- black dioptase (CuSiO3) [R-3]: r²SCAN effective mass of holes in the a–b plane 15 m₀, effective mass of holes in the c direction 9.3 m₀
- Rb₄PoO [Cmcm, no. 63]: r2SCAN+rVV10 effective mass of holes in the c direction 4.3 m₀, a-axis hole effective mass 15 m₀, hole effective mass along b 31 m₀
- ZrSi₂O₆ [C2/c, no. 15]: r²SCAN effective mass of holes in the c direction 2.0 m₀, hole effective mass along b 4.2 m₀, effective mass of holes normal to the (100) plane 50 m₀
- Ti₂CoRhSb₂ [Pm, no. 6]: r²SCAN hole effective mass along b 0.88 m₀, a-axis hole effective mass 1.1 m₀, hole effective mass m_h* normal to the (001) plane 16 m₀